Calculated properties

When Ga on C's site in 3C-SiC in F-43m (charge -1, no free-carrier scattering, 1e20 defects/cm³, 300 K, relaxation-time approximation) is calculated with r2SCAN + T-matrix and Boltzmann transport (remark: this method missed its lab check on dopants that give free carriers; the defect's scattering is probably a little low; may not be converged in the phonon mesh), the phonon frequency at 50% cumulative lattice thermal conductivity is 1.9 THz and the cutoff phonon mean free path for 50% accumulation of κ_lat is 2700 nm.